formula	space group	system	theory	remark	result
monoclinic HfO2	-	interstitial Mg atom, charge state +2, free-carrier scattering neglected, defect concentration 1 × 10²⁰ cm⁻³, directionally averaged	PBEsol (partly with r²SCAN force constants) + T-matrix and Boltzmann transport	the same calculation in r2SCAN missed its lab check on dopants that give free carriers; the defect's scattering is probably a little low; the host's anharmonic force constants fit less well than usual	phonon thermal conductivity k_ph at 300 K for a Casimir length of 20 nm 4.53 W/m-K; phonon thermal conductivity k_ph at 300 K for a Casimir length of 100 nm 6.81 W/m-K; phonon thermal conductivity k_ph at 300 K for a Casimir length of 1000 nm 9.45 W/m-K
ruthenium(0001) carrying a quarter monolayer of oxygen in hcp hollows, (2×2)	-	band of the rock of CH2 bonded to C and Zn (mixed with the rock of CH3 bonded to C; one mode per cell) at the reacting site after the step ZnEt2 → ZnEt* + Et*, 1.0 nm² supercell	r²SCAN+rVV10	such values missed their lab check in r2SCAN+rVV10; the product may have lower forms	vibrational frequency in the harmonic approximation 614 cm⁻¹; harmonic wavenumber ν̃ of the deuterated analogue (D instead of H) 465 cm⁻¹
F-covered Si0.5Ge0.5(100) surface (2×1, 1 F on each dimer atom)	-	etch step F2(g) → F (on a further Ge and a further Si) + F (on the site's neighbour Si), with the surface's Ge-Si parted (the first reaction of F2 near the Ge-Si back bond of (*Ge)(*Si)(*SiF)GeF), at a site with one Ge that starts bonded to F at 1.75, Si at 2.40, Si at 2.47 and Ge at 2.44 Å, 1.22 nm² cell	transition-state theory on RPBE//r²SCAN+rVV10	r2SCAN+rVV10 missed its lab check on barriers; another bond may react more easily; one random arrangement of the alloy; the saddle may be that of another motion	log₁₀ of the barrier-crossing rate (s⁻¹ per free site) from the gas phase at 25 °C and 1 Torr 1.1; log₁₀ of the barrier-crossing rate (s⁻¹ per free site) from the gas phase at 250 °C and 1 Torr 2.2; log₁₀ of the barrier-crossing rate (s⁻¹ per free site) from the gas phase at 600 °C and 1 Torr 3.0
InGaZnO4	P2/m	vacancy of In next to interstitial H, with its cations ordered, on the In site with 6 O neighbours at a mean 2.19 Å, net spin 1 μB at charge -1 and 0 μB at charge -2	HSE06 + one-dimensional multiphonon theory	from an extrapolated curve; near or past the s-wave limit, so it only shows fast capture; such values missed their lab check badly, and real capture can be far faster	σ_p(T = 300 K) for direct multiphonon capture of a hole at a defect of charge -2 2.4e-13 cm²; σ_p(T = 150 K) for direct multiphonon capture of a hole at a defect of charge -2 4.5e-13 cm²; σ_p(T = 450 K) for direct multiphonon capture of a hole at a defect of charge -2 1.6e-13 cm²; hole capture coefficient C_p at 300 K by direct multiphonon capture, initial charge state -2 2e-06 cm³/s; E_a(σ_p) near 300 K, q = -2 before capture -0.02 eV
amorphous GaZnO_x (Ga/Zn = 1/1)	-	Zn atom (bonded to 3 O and 1 H; to 4 O without the defect; 2.05 Å from the defect) at an O vacancy holding two H (charge +2; as one H on metal and a hydroxyl; the missing O was bonded to 1 Ga and 2 Zn; nearest metals Ga at 1.7 Å, Zn at 2.1 Å, Zn at 2.1 Å, Zn at 2.9 Å and Zn at 3.8 Å)	r2SCAN	such values missed their lab check; a learned potential made the glass	⁶⁷Zn quadrupolar coupling constant C_Q -31.6 MHz; quadrupolar asymmetry parameter η_Q 0.87
Br adsorbed on clean Mo(211), coverage 6.2 nm⁻²	-	reaction 1/2 Br2(g) → Br(surface), surface unit cell of 0.97 nm²	rev-vdW-DF2//r²SCAN+rVV10	r2SCAN+rVV10 missed its lab check; r2SCAN+rVV10's magnetism here may be an artefact	mean ΔE_rxn from zero up to this coverage -2.80 eV; average ΔE of reaction over the coverage range from 4.1 per nm² to the present coverage -2.28 eV
ordered Ga0.875Al0.125As	#216	Pd substitutional on Al, atomically ordered alloy	r²SCAN with HSE06 band edges	such peaks were too low in GaN	peak photon energy emitted if electron capture by the 0 charge state is radiative 0.71 eV
AbbA BcA stacking configuration of the parallel MgBr2-on-GaSe bilayer	-	stacking listed bottom to top, anions in uppercase, layers strained to a common in-plane lattice constant	optB86b-vdW	not checked against measurements	dipole potential step (upper vacuum relative to lower vacuum) 110.3 mV; interlayer shear mode frequency in the rigid-layer approximation 13.6 cm⁻¹; rigid-layer compressional mode frequency 28.4 cm⁻¹
GaAlAs2 (P-4m2) at a substitutional Zn doping level of 1.4×10²¹/cm³ (12.5% of Ga positions)	-	chemically ordered alloy, periodic neutral impurities, r2SCAN lattice of the undoped host, spin-orbit coupling neglected	LAK on r²SCAN geometries	the same calculation in HSE06 missed its lab check	shift of the absorption onset to higher energy on adding as many holes to the rigid bands of the undoped host 0.330 eV; optical effective mass of the undoped host at the same hole concentration in the rigid-band approximation 0.526 m_0; unscreened plasma energy E_p for an equal density of holes in the frozen band structure of the undoped crystal 1.89 eV
CH3CH(CH3)NH(ads) → CH3CH(CH3)N(ads) + H(ads) on NiSi(010) (Ni/Si termination, b < a < c)	-	-	harmonic transition-state theory on optB88-vdW//rev-vdW-DF2	the same calculation in rev-vdW-DF2 missed its lab check on barriers	log10 k_f(200 °C) in s⁻¹ 3.9; log10 k_f(300 °C) in s⁻¹ 5.5; log10 k_f(400 °C) in s⁻¹ 6.7; base-10 logarithm of the per-site reverse rate constant in s⁻¹ at 300 °C and unit coverages 2.1
a-In–Ga–Zn–O with cation ratio In:Ga:Zn = 4:1:1	-	Ga atom (bonded to 4 O; 3.86 Å from the defect) at an O vacancy (charge +2; the missing O was bonded to 2 In, 1 Ga and 1 Zn; nearest metals Zn at 2.2 Å, Ga at 2.3 Å, In at 2.5 Å, In at 2.5 Å and Ga at 3.2 Å)	LAK on r²SCAN geometries	such values missed their lab check; a learned potential made the glass; includes a lasting rearrangement of the glass	⁷¹Ga quadrupolar coupling constant C_Q 10.4 MHz
the reaction cyclo[CH(CH3)CH2CH2CH2CH2]* → cyclo[C(CH3)CH2CH2CH2CH2]* + H* on Al-terminated D023-ZrAl3(110)	-	-	rev-vdW-DF2	not checked against measurements	energy of reaction with all species adsorbed separately 0.23 eV
a-In–Ga–Zn–O with cation ratio In:Ga:Zn = 1:4:1	-	48 Ga atoms, defect-free quenched configuration #6	r2SCAN	such values missed their lab check; a learned potential made the glass	overall mean magnitude of the ⁷¹Ga NMR quadrupolar coupling C_Q 16.1 MHz; mean absolute ⁷¹Ga C_Q of the 36 GaO4 sites 16.4 MHz; mean absolute ⁷¹Ga C_Q of the 11 GaO5 sites 15.1 MHz
splitting of Zn(C2H5)Cl* into co-products ZnCl* and C2H5* on the (111) face of iridium	-	-	harmonic transition-state theory on r²SCAN+rVV10//rev-vdW-DF2	the same calculation in rev-vdW-DF2 missed its lab check on barriers; a bond is so stretched that an adsorbate may be little more than its pieces	log10 k_f(200 °C) in s⁻¹ 9.9; log10 k_f(300 °C) in s⁻¹ 10.2; log10 k_f(400 °C) in s⁻¹ 10.3
C	Fd-3m	B on C's site next to Si on C's site, charge 0, spin 1/2, about C3v symmetry, nucleus: C with 3 C at 1.53 to 1.55 Å and 1 B at 1.54 Å, 1.54 Å from the atom with the most spin, mean of 3 alike	HSE06	-	¹³C isotropic hyperfine parameter a_iso 0.99 MHz; dipolar part of the ¹³C hyperfine interaction, (A∥ − A_iso)/2 5.40 MHz; Voronoi atomic spin population ρ 0.036 electrons; s-projected spin magnetization within the atom's PAW sphere 0.001 electrons; p contribution to the site's PAW-sphere spin magnetisation 0.020 electrons
bare AlN(10-10)	-	ordered monolayer of the carboxylic acid C8H8O2 (R-COOH → RCOO* + H*, R = benzyl, H* on a surface anion), 2.59 molecules per nm², 2 per cell	optB88-vdW on rev-vdW-DF2 geometries	not checked against measurements	per-molecule reaction energy ΔE_r (from the uncoated surface and gaseous reactant, ΔE_r < 0 favorable) -5.28 eV